Simulation summary

| Compound | Symmetry | Method | Result |
|---|---|---|---|
| BaLaZn4 intermetallic | Imm2, #44 | DFT-r2SCAN | energy of formation -0.27 eV per atom |
| AgPO4 | C2/c | DFT-r2SCAN | mean Bader basin volume (Ag) 16.2 Å³; mean Bader basin volume (P) 2.8 Å³; mean Bader basin volume (O) 15.6 Å³ |